{"compound": "cubic perovskite CsHgF₃", "system": "-3.6% biaxial strain parallel to (111)", "method": "PBEsol+D3(BJ)", "calculated smallest direct gap [eV]": 3.076}
{"compound": "Hg₃NBr₃", "space_group": "No. 6", "system": "cell parameters taken from Hg₃NI₃", "method": "HSE06", "calculated smallest direct gap [eV]": 1.339}
{"compound": "RbLiCl₂", "space_group": "No. 129", "system": "uniaxial strain ∥ [001]: +0.8%", "method": "r²SCAN", "remark": "without LO-TO splitting", "highest zone-center phonon [cm⁻¹]": 391}
{"compound": "Y₆In₂GaP₃", "space_group": "No. 12", "method": "GGA-PBEsol", "mean distance from In to its 6 nearest neighbours [Å]": 3.159, "mean distance from Ga to its 6 nearest neighbours [Å]": 3.120}